Calculated properties

We ran r2SCAN+rVV10 on the reaction Ru(tmm)(CO)3 → Ru(tmm)(CO)2* + CO* (Ru(tmm)(CO)3 = tricarbonyl(trimethylenemethane)ruthenium) at a full inhibitor layer of butanal (bound by butanal → C4H7O* + ½ H2; 3.8 per nm²) on bare Ru(0001) (1.57 nm² cell) (remark: not checked against measurements; the inhibitors move aside, over an unknown barrier) and found that its reaction energy (from the separated reactants to the adsorbed products) is -0.72 eV.